Computed values

| Compound | System | Method | Shortest adsorbate–surface N–Mo distance [angstrom] | Shortest adsorbate–surface O–Mo distance [angstrom] | Shortest adsorbate–surface H–Mo distance [angstrom] | Largest change in d(C–O) from the free to the adsorbed molecule [angstrom] | Largest change in d(Si–O) from the free to the adsorbed molecule [angstrom] | Largest change in d(C–H) from the free to the adsorbed molecule [angstrom] |
|---|---|---|---|---|---|---|---|---|
| (3-aminopropyl)triethoxysilane adsorbed on bare Mo(110) | coverage 0.65 per nm², intact | r2SCAN+rVV10 | 2.30 | 2.24 | 2.10 | 0.044 | 0.041 | 0.033 |